DFT results

Ti3CuSr4O12 [Im-3m, cubic] | r2SCAN | unscreened intraband plasma energy: 1.91 eV | solar absorptance of an opaque sample: 80 % | luminous transmittance T_lum for a 10 nm thin film: 79 % | interband ε2 averaged over 800–2500 nm: 5.0
SrCuAg [P-6m2] | r2SCAN | unscreened intraband plasma energy: 5.25 eV | minimum Drude plasma frequency over polarization directions: 4.29 eV | lowest plasmon energy: 6.70 eV | −Re(ε)/Im(ε) at a wavelength of 633 nm: 0.54 | solar absorptance of an opaque sample: 38 % | luminous transmittance T_lum for a 10 nm thin film: 39 %
Pd8Mg2Sb [Immm, orthorhombic] | r2SCAN | unscreened intraband plasma energy: 4.40 eV | minimum Drude plasma frequency over polarization directions: 4.03 eV | −Re(ε)/Im(ε) at a wavelength of 633 nm: 0.47 | solar absorptance of an opaque sample: 36 % | luminous transmittance T_lum for a 10 nm thin film: 29 % | spectral width of the indefinite-permittivity range: 0.00 eV
SrPd2InGe [P4/nmm] | r2SCAN | unscreened intraband plasma energy: 5.00 eV | minimum Drude plasma frequency over polarization directions: 4.09 eV | lowest plasmon energy: 12.03 eV | −Re(ε)/Im(ε) at a wavelength of 633 nm: 1.2 | solar absorptance of an opaque sample: 31 % | luminous transmittance T_lum for a 10 nm thin film: 47 %